Calculated properties

A neutral As-on-Al antisite (site 1 of 3) in Ga4Al3As6Sb (space group Cm) (56-atom cell, from the pure elements) was studied in HSE06 (remark: doubtful: it includes the strain energy of another functional's geometry), where its ΔE_f equals 2.51 eV.
Cd_Tl (site 1 of 2) in Tl6SI4 (space group P4/mnc) (1 in 24) was studied in HSE06, where its lattice parameter along the a axis equals 9.452 Å, its c-axis lattice parameter equals 9.889 Å, its average nearest-neighbor distance at the doped site equals 2.603 Å and its ΔV_atom/V_atom equals -0.624 %.
Within HSE06, indium bismuthide (space group P4/nmm) is found to have a density of states within about 0.4 eV of the Fermi energy of 0.251 states/eV per atom.
Within v2-sregTM, the (110) surface of Sn5Te6 (space group C2/m) (6.2 Å film) is found to have a density of states within about 0.2 eV of the Fermi energy of 0.442 states/eV per atom.
V_Al[0] in FeAl2B2 (space group P4/mbm) (40-atom cell) was studied in PBEsol, where its density of states within about 0.4 eV of the Fermi energy equals 0.434 states/eV per atom and its maximum atom-resolved spin moment equals 0.000 μ_B.
BaRhCu2 (space group R3m) was studied in r2SCAN, where its lattice parameter along the a axis equals 4.315 Å and its c-axis lattice parameter equals 16.20 Å.
Ta2GaC MAX phase (space group P63/mmc) was studied in v2-sregTM, where its density of states within about 0.4 eV of the Fermi energy equals 0.343 states/eV per atom.
Within LDA, Zr3PtPd2Zn3 (space group P-62m) is found to have a density of states within about 0.2 eV of the Fermi energy of 0.735 states/eV per atom.
Within r2SCAN+SOC, Li_Ag in AuAgIn4 (space group P4/mmm) (1 in 4) is found to have an energy of substitution of -0.13 eV.
Within PET-MAD-S 1.6 (machine-learned potential), Ta3Ag2 (space group I4/mmm) (remark: without LO-TO splitting) is found to have a highest Γ-point phonon frequency of 173 cm-1.
Ni_Co (site 2 of 4) in TaNbW2Co8 (space group P3m1) (1 in 24) was studied in rev-vdW-DF2 (remark: doubtful: it includes the strain energy of another functional's geometry), where its energy of substitution equals 0.09 eV.
V_Pd[0] in Ba8Pt3Pd2 (space group C2/m) (26-atom cell) was studied in r2SCAN, where its mean outward NN displacement Δr around the defect equals 0.097 Å and its maximum displacement of a host atom from its unrelaxed position equals 0.105 Å.
ZrIrSi(100) surface (space group Pnma) (13.0 Å film) was studied in SCAN+rVV10 (remark: doubtful: it includes the strain energy of another functional's geometry), where its surface energy γ equals 2.88 J/m².
Te substituting for Cl (site 3 of 4) in SrCl4 (space group P-1) (1 in 24) was studied in HSE06 (remark: doubtful: it includes the strain energy of another functional's geometry), where its energy of substitution equals 0.37 eV.
Within HSE12+SOC, In4GaAs3Sb2(11-20) surface (space group R3m) (6.6 Å film) is found to have an EA of 4.25 eV.
Within v2-sregTM, a neutral Ru vacancy in La5Ru2Au (space group Fmmm) (32-atom cell) is found to have a density of states within about 0.4 eV of the Fermi energy of 1.042 states/eV per atom.
The (100) surface of BaMn2PAs (space group I4mm) (7.6 Å film) was studied in r2SCAN, where its density of states within about 0.2 eV of the Fermi energy equals 0.484 states/eV per atom, its spin polarization P close to the Fermi level equals -0.37 % and its maximum atom-resolved spin moment equals 3.223 μ_B.
Within HSE06, Hf6MoAl(100) surface (space group I4/mmm) (4.5 Å film) is found to have a density of states within about 0.2 eV of the Fermi energy of 0.749 states/eV per atom.
The (110) surface of Y4Au3Zn (space group P4/mmm) (12.6 Å film) was studied in r2SCAN, where its density of states within about 0.2 eV of the Fermi energy equals 0.699 states/eV per atom.
A (010)-oriented film of NbPd2 (about 10 Å thick) was studied in LDA (VWN), where its density of states within about 0.2 eV of the Fermi energy equals 0.887 states/eV per atom.
Within mBEEF, MoWAu4 (space group Amm2) is found to have a density of states within about 0.4 eV of the Fermi energy of 0.757 states/eV per atom.
U2SbN2(101) surface (space group I4/mmm) (7.3 Å film) was studied in PBEsol, where its work function φ equals 2.37 eV.
Within HSE06, Zr4CoPd(101) surface (space group P4/mcc) (8.3 Å film) (remark: doubtful: it includes the strain energy of another functional's geometry) is found to have a surface energy γ of 1.78 J/m².
Within HSE06, a (001) film of Hf2Zn3 (about 8 Å thick) is found to have a calculated energy gap of 0.00 eV.
Y5Ga2Ge2 (space group Cm) was studied in MACE-MPA-0 (machine-learned potential), where its isotropic shear modulus μ (Hill approximation) equals 43.12 GPa, its VRH-averaged elastic modulus E equals 105.6 GPa, its ω_max(Γ) of the simulation cell equals 188.7 cm-1, its mixing energy relative to Y5Ga4 and Y5Ge4 in the C2/m structure equals -25.67 meV/atom, its Poisson's ratio from the Hill-averaged bulk and shear moduli equals 0.225 and its longitudinal acoustic velocity (polycrystalline average) equals 4.689 km/s.
Within RS-DDH, SnSi7Ge8 (space group Amm2) is found to have a calculated largest gap near E_F of 0.836 eV and a calculated energy gap between occupied and unoccupied states of 0.836 eV.
Within HSE06, CaPd3Au2 (space group P6/mmm) is found to have a density of states within about 0.4 eV of the Fermi energy of 0.340 states/eV per atom.
Cu_Ga in hexagonal InGaO3 (1 in 6) was studied in HSE06, where its energy of substitution equals 4.71 eV.
Within PBEsol+DMFT, Mn21Au2C6 (space group R3m) (far pair) is found to have a largest long-lived d-shell local moment in the paramagnetic state of 0.947 μ_B and a maximum equal-time d-shell moment of 2.343 μ_B.
Within OFR2, Sr3Pd2As3 (space group P21/m) is found to have a density of states within about 0.4 eV of the Fermi energy of 0.367 states/eV per atom.
Within r2SCAN+D3(BJ), a two-dimensional (2D) nanosheet of NbSeSI2 (space group P-1) (2 layers) is found to have a m_h* (harmonic average over directions) of 1.557 m_e.
Within HSE06, Ag_Zn in Gd2ZnO4 (space group C2/m) (1 in 4) is found to have a calculated largest gap near E_F of 2.587 eV, a calculated energy gap between occupied and unoccupied states of 1.625 eV, a M_tot per cell of 57 μ_B and a maximum atom-resolved spin moment of 6.933 μ_B.